[r2SCAN] Cl1 In5 S5 (P21/m): second-order elastic constant C46 = -1.2 GPa
[r2SCAN+rVV10] C5H5N9O6 (P-1): average C Bader charge = 0.76 e, average H Bader charge = 0.44 e, average O Bader charge = -0.48 e, average N Bader charge = -0.35 e